formula & space group & case & theory & result \\
\hline
Ag2AuZn & I4/mmm, #139 & gold-197 Mössbauer spectra & r2SCAN & QS(Au) 0.18 mm/s; principal EFG component V_zz at the Au site 1.71 ×10²¹ V/m²; Au quadrupolar asymmetry parameter η_Q 0.00 \\
RbNaIrCl6 & P312 & 193Ir Mössbauer spectrum & r2SCAN+rVV10 & QS(Ir) 5.67 mm/s; principal EFG component V_zz at the Ir site 36.8 ×10²¹ V/m²; Ir quadrupolar asymmetry parameter η_Q 0.03 \\
La2Pt3AuSb4 & P-4m2, #115 & gold-197 Mössbauer spectra & r2SCAN & QS(Au) -1.33 mm/s; principal EFG component V_zz at the Au site -12.6 ×10²¹ V/m²; Au quadrupolar asymmetry parameter η_Q 0.00 \\
Sc2AuGe2 & P4/mbm, #127 & gold-197 Mössbauer spectra & r2SCAN & QS(Au) -0.38 mm/s; principal EFG component V_zz at the Au site -3.57 ×10²¹ V/m²; Au quadrupolar asymmetry parameter η_Q 0.00 \\
Nb4AuSiC2 & P-6m2, #187 & gold-197 Mössbauer spectra & r2SCAN & QS(Au) -3.77 mm/s; principal EFG component V_zz at the Au site -35.5 ×10²¹ V/m²; Au quadrupolar asymmetry parameter η_Q 0.00 \\
MgIr2Sn & P4/mmm, #123 & iridium-193 Mössbauer spectra & r2SCAN & QS(Ir) -1.61 mm/s; principal EFG component V_zz at the Ir site -10.4 ×10²¹ V/m²; Ir quadrupolar asymmetry parameter η_Q 0.00 \\
CaPdAu & Imma, #74 & gold-197 Mössbauer spectra & r2SCAN & QS(Au) -3.18 mm/s; principal EFG component V_zz at the Au site -30.0 ×10²¹ V/m²; Au quadrupolar asymmetry parameter η_Q 0.00 \\
InIrSe3 & R-3, #148 & iridium-193 Mössbauer spectra & r2SCAN & QS(Ir) 0.52 mm/s; principal EFG component V_zz at the Ir site 3.39 ×10²¹ V/m²; Ir quadrupolar asymmetry parameter η_Q 0.00 \\